amorphous InGaZnO₄ with a low mass density of 5.53 g cm⁻³, Ga atom (bonded to 4 O; 2.94 Å from the defect) at interstitial H (charge -1; as a hydroxyl; nearest metals In at 2.5 Å, In at 2.7 Å, Ga at 2.9 Å, In at 3.0 Å and Ga at 3.0 Å) by r2SCAN meta-GGA (remark: such values missed their lab check; a learned potential made the glass; it may ionize in a larger cell; metals trap two of the electrons, and in HSE06 such forms are almost never as stable as charge +1) → ⁷¹Ga quadrupole coupling C_Q (eQV_zz/h) -7.9 MHz, asymmetry parameter of the nuclear quadrupole interaction 0.85
gas-phase ion-pair dissociation e⁻ + GaCl₂I → GaClI⁺ + Cl⁻ + e⁻ by CCSD(T)//ωB97X-D3(BJ) (remark: not checked against measurements) → thermodynamic threshold (T = 0 K) 8.23 eV